DFT results

Within B3LYP-D4/C-PCM with 12 explicit outer waters, the [Cd(OH)4]²⁻ anion in water (tetrahedral, singlet) is found to have a mean bond length from Cd to hydroxide of 2.211 Å, a mean number of hydrogen bonds donated to the outer waters of 2.5 and a mean number of hydrogen bonds accepted from the outer waters of 8.
Within B3LYP-D4/C-PCM with 12 explicit outer waters, Cd(OH)(H2O)5⁺ (aq) (octahedral, singlet) is found to have a mean bond length from Cd to hydroxide of 2.224 Å, a mean bond length from Cd to water of 2.386 Å, a mean number of hydrogen bonds donated to the outer waters of 10 and a mean number of hydrogen bonds accepted from the outer waters of 5.5.